Computed values

crystal, functional, remark, highest occupied state energy referenced to the bulk valence-band maximum [eV], lowest unoccupied level relative to the bulk CBM [eV]
Sigma 17 (410)[001] symmetrical tilt GB in carbon with the diamond structure, r2SCAN meta-GGA, "from thin grains and few k-points, so it can be tenths of an eV off", -0.40, -0.85